CrVO3 in R3c, at 300 K | r2SCAN+U | phonon frequency below which 50% of the heat is carried 115 cm⁻¹ | phonon frequency below which 90% of the heat is carried 266 cm⁻¹